Simulation summary

the product complex of the gas-phase ligand exchange WH3(O)Cl + AlH3 → WH4(O) + AlH2Cl (singlet) was studied in ωB97X-D3(BJ), where its W-Cl distance (bond that the reaction breaks) equals 4.07 Å, its W-Cl Mayer bond order (bond that the reaction breaks) equals 0.00, its Al-H distance (bond that the reaction breaks) equals 4.21 Å, its Al-H Mayer bond order (bond that the reaction breaks) equals 0.00, its W-H distance (bond that the reaction forms) equals 1.70 Å and its W-H Mayer bond order (bond that the reaction forms) equals 0.91.
Within ωB97X-D3(BJ), the entrance-channel complex of the gas-phase WO₂Cl₂ + CH₃SH → WO₂(CH₃S)Cl + HCl protolysis (total electron spin 0) is found to have a W-Cl distance (bond that the reaction breaks) of 2.34 Å, a W-Cl Mayer bond order (bond that the reaction breaks) of 0.93, a H-S distance (bond that the reaction breaks) of 1.34 Å, a H-S Mayer bond order (bond that the reaction breaks) of 0.95, a W-S distance (bond that the reaction forms) of 2.60 Å and a W-S Mayer bond order (bond that the reaction forms) of 0.51.